Hg2 S5 Se1 Zn4 (R3m) by Stillinger-Weber (force field) -> elastic constant C44 23.80 GPa, Poisson's ratio (Hill average) 0.348, longitudinal speed of sound in a polycrystal 4.615 km/s, transverse speed of sound in a polycrystal 2.229 km/s, elastic Debye temperature 266.3 K
Mg1 Na2 Sn1 Te4 (I$\bar{4}$) by GGA-PBEsol -> elastic constant C44 7.43 GPa
Ir1 O6 Ru1 Sr1 (P312) by SevenNet-l3i5 (machine-learned potential) -> elastic constant C44 26.02 GPa, Poisson's ratio (Hill average) 0.341, longitudinal speed of sound in a polycrystal 4.457 km/s, transverse speed of sound in a polycrystal 2.191 km/s, elastic Debye temperature 301.7 K
Al1 Au1 Te4 Zn2 (I$\bar{4}$2m) by PET-OMat-S (machine-learned potential) -> elastic constant C44 26.61 GPa, Poisson's ratio (Hill average) 0.310, longitudinal speed of sound in a polycrystal 3.445 km/s, transverse speed of sound in a polycrystal 1.806 km/s, elastic Debye temperature 193.1 K
Ca2 I1 In1 O6 (R3) by SevenNet-0 (machine-learned potential) -> elastic constant C44 23.54 GPa, Poisson's ratio (Hill average) 0.327, longitudinal speed of sound in a polycrystal 4.613 km/s, transverse speed of sound in a polycrystal 2.341 km/s, elastic Debye temperature 311.6 K
Ba3 Cl3 P1 (Pm$\bar{3}$m) by GGA-PBEsol -> elastic constant C44 11.10 GPa, Poisson's ratio (Hill average) 0.268, longitudinal speed of sound in a polycrystal 3.925 km/s, transverse speed of sound in a polycrystal 2.211 km/s, elastic Debye temperature 222.3 K
Cd1 Gd1 Ge2 Pt1 (I$\bar{4}$m2) by SevenNet-l3i5 (machine-learned potential) -> elastic constant C44 19.27 GPa, Poisson's ratio (Hill average) 0.420, longitudinal speed of sound in a polycrystal 3.420 km/s, transverse speed of sound in a polycrystal 1.268 km/s, elastic Debye temperature 157.5 K
Cd3 Hg1 Mg2 Se6 (P3m1) by PET-OMat-S (machine-learned potential) -> elastic constant C44 13.48 GPa, Poisson's ratio (Hill average) 0.345, longitudinal speed of sound in a polycrystal 3.574 km/s, transverse speed of sound in a polycrystal 1.738 km/s, elastic Debye temperature 189.1 K
In3 Sb1 Se2 (I4/mmm) by MACE-MPA-0 (machine-learned potential) -> elastic constant C44 15.70 GPa, Poisson's ratio (Hill average) 0.284, longitudinal speed of sound in a polycrystal 3.241 km/s, transverse speed of sound in a polycrystal 1.779 km/s, elastic Debye temperature 197.2 K
Ba2 Cu1 F1 O2 (R$\bar{3}$m) by LDA+U -> elastic constant C44 13.18 GPa, Poisson's ratio (Hill average) 0.392, longitudinal speed of sound in a polycrystal 3.737 km/s, transverse speed of sound in a polycrystal 1.573 km/s, elastic Debye temperature 194.2 K
ordered Ba$_{0.8}$Ca$_{0.2}$S (I4/mmm) by PET-OMat-S+D3(BJ) (machine-learned potential) -> elastic constant C44 18.17 GPa, Poisson's ratio (Hill average) 0.259, longitudinal speed of sound in a polycrystal 4.478 km/s, transverse speed of sound in a polycrystal 2.555 km/s, elastic Debye temperature 269.6 K
Au1 Cl2 Cs3 (I4/mmm) by PET-MAD-S 1.6+D3(BJ) (machine-learned potential) -> elastic constant C44 3.60 GPa, Poisson's ratio (Hill average) 0.290, longitudinal speed of sound in a polycrystal 2.351 km/s, transverse speed of sound in a polycrystal 1.277 km/s, elastic Debye temperature 121.4 K
As7 Ga5 In2 (R3m) by GGA-PBEsol -> elastic constant C44 32.04 GPa, Poisson's ratio (Hill average) 0.262, Vickers hardness (empirical estimate) 5.434 GPa, longitudinal speed of sound in a polycrystal 4.545 km/s, transverse speed of sound in a polycrystal 2.581 km/s, elastic Debye temperature 295.3 K
Na1 Pb1 Sb1 (P6$_{3}$mc) by GGA-PBEsol -> elastic constant C44 13.70 GPa, Poisson's ratio (Hill average) 0.325, longitudinal speed of sound in a polycrystal 2.299 km/s, transverse speed of sound in a polycrystal 1.171 km/s, elastic Debye temperature 123.5 K
Ge1 Ru1 Sn1 (F$\bar{4}$3m) by GGA-PBEsol -> elastic constant C44 9.59 GPa, Drude plasma energy (mean over directions) 5.319 eV, resistivity times mean free path, ρλ (mean over directions) 9.140 10⁻¹⁶ Ω m², Poisson's ratio (Hill average) 0.454, longitudinal speed of sound in a polycrystal 4.146 km/s, transverse speed of sound in a polycrystal 1.205 km/s
Ga1 Mn6 Sn4 Zn1 (P6/mmm) by r²SCAN (remark: doubtful) -> elastic constant C44 36.19 GPa, Poisson's ratio (Hill average) 0.205, longitudinal speed of sound in a polycrystal 4.189 km/s, transverse speed of sound in a polycrystal 2.552 km/s, elastic Debye temperature 312.5 K
Ac1 N4 P1 Zn2 (I$\bar{4}$2m) by PET-MAD-S 1.6+D3(BJ) (machine-learned potential) -> elastic constant C44 81.26 GPa, Poisson's ratio (Hill average) 0.318, longitudinal speed of sound in a polycrystal 5.885 km/s, transverse speed of sound in a polycrystal 3.042 km/s, elastic Debye temperature 440.3 K
ordered V$_{2}$Ga$_{0.5}$Al$_{0.5}$N (P$\bar{6}$m2) by PET-MAD-S 1.6 (machine-learned potential) -> elastic constant C44 144.5 GPa, Poisson's ratio (Hill average) 0.237, longitudinal speed of sound in a polycrystal 7.788 km/s, transverse speed of sound in a polycrystal 4.571 km/s, elastic Debye temperature 671.6 K
Ti2MoPd (P4/mmm) by EAM (force field) -> elastic constant C44 91.92 GPa, Poisson's ratio (Hill average) 0.340, longitudinal speed of sound in a polycrystal 5.599 km/s, transverse speed of sound in a polycrystal 2.755 km/s, elastic Debye temperature 360.7 K
AgNi (Pm-3m) by HSE -> elastic constant C44 250.8 GPa, largest spin moment on one atom 0.272 μB, Poisson's ratio (Hill average) 0.226
ordered Hf$_{0.5}$Ti$_{1.5}$Zn (P$\bar{3}$m1) by MACE-MPA-0 (machine-learned potential) -> elastic constant C44 55.91 GPa, Poisson's ratio (Hill average) 0.275, longitudinal speed of sound in a polycrystal 5.120 km/s, transverse speed of sound in a polycrystal 2.850 km/s, elastic Debye temperature 367.7 K
Cd1 La1 Y1 Zn1 (P4mm) by MACE-MPA-0 (machine-learned potential) -> elastic constant C44 33.18 GPa, Poisson's ratio (Hill average) 0.293, longitudinal speed of sound in a polycrystal 3.480 km/s, transverse speed of sound in a polycrystal 1.881 km/s, elastic Debye temperature 209.6 K
TaVCSi (P-3m1) by PET-OMAD-S (machine-learned potential) -> elastic constant C44 180.2 GPa, Poisson's ratio (Hill average) 0.271, longitudinal speed of sound in a polycrystal 6.226 km/s, transverse speed of sound in a polycrystal 3.492 km/s, elastic Debye temperature 501.2 K
WMo2AlN4 (P3m1) by PET-OMAD-S (machine-learned potential) -> elastic constant C44 42.81 GPa, Poisson's ratio (Hill average) 0.399, longitudinal speed of sound in a polycrystal 6.157 km/s, transverse speed of sound in a polycrystal 2.524 km/s, elastic Debye temperature 378.9 K
HfMoGaC (P-3m1) by PET-OMAD-S (machine-learned potential) -> elastic constant C44 121.1 GPa, Poisson's ratio (Hill average) 0.248, longitudinal speed of sound in a polycrystal 5.314 km/s, transverse speed of sound in a polycrystal 3.074 km/s, elastic Debye temperature 417.8 K
Ni1 Rh1 Ta1 (P6$_{3}$/mmc) by GGA-PBEsol -> elastic constant C44 66.13 GPa, Drude plasma energy (mean over directions) 2.592 eV, Drude plasma energy (in the basal plane) 2.726 eV, Drude plasma energy (along c) 2.301 eV, resistivity times mean free path, ρλ (mean over directions) 32.65 10⁻¹⁶ Ω m², resistivity times mean free path, ρλ (in the basal plane) 30.71 10⁻¹⁶ Ω m²
Sc2InYN4 (R3m) by PET-OMat-S (machine-learned potential) -> elastic constant C44 88.70 GPa, Poisson's ratio (Hill average) 0.248, longitudinal speed of sound in a polycrystal 7.395 km/s, transverse speed of sound in a polycrystal 4.282 km/s, elastic Debye temperature 606.9 K
ordered Hf$_{0.5}$Ti$_{0.5}$O$_{2}$ (I4$_{1}$/amd) by PET-OMAD-S (machine-learned potential) -> elastic constant C44 22.57 GPa, highest zone-centre vibration of the computed cell 907.4 cm⁻¹, Poisson's ratio (Hill average) 0.387, longitudinal speed of sound in a polycrystal 6.298 km/s, transverse speed of sound in a polycrystal 2.700 km/s, elastic Debye temperature 397.1 K
PtGaSi (F-43m) by GGA-PBEsol -> elastic constant C44 29.22 GPa, Drude plasma energy (mean over directions) 7.099 eV, resistivity times mean free path, ρλ (mean over directions) 9.995 10⁻¹⁶ Ω m², Poisson's ratio (Hill average) 0.424, longitudinal speed of sound in a polycrystal 4.278 km/s, transverse speed of sound in a polycrystal 1.556 km/s
As2 Ba2 Sr1 (P$\bar{3}$m1) by LDA -> elastic constant C44 18.77 GPa, highest zone-centre vibration of the computed cell 149.6 cm⁻¹, energy of mixing from Sr3As2 and Ba3As2 in the P-3m1 structure 28.94 meV/atom, Poisson's ratio (Hill average) 0.328, longitudinal speed of sound in a polycrystal 3.347 km/s, transverse speed of sound in a polycrystal 1.693 km/s
ordered MgSe$_{0.5}$Te$_{0.5}$ (P4/mmm) by PET-MAD-S 1.6 (machine-learned potential) -> elastic constant C44 35.93 GPa, Poisson's ratio (Hill average) 0.224, longitudinal speed of sound in a polycrystal 4.770 km/s, transverse speed of sound in a polycrystal 2.843 km/s, elastic Debye temperature 327.1 K
B1 Lu1 Pt1 Rh2 (P4/mmm) by PET-OMat-S (machine-learned potential) -> elastic constant C44 50.59 GPa, Poisson's ratio (Hill average) 0.327, longitudinal speed of sound in a polycrystal 4.701 km/s, transverse speed of sound in a polycrystal 2.384 km/s, elastic Debye temperature 324.0 K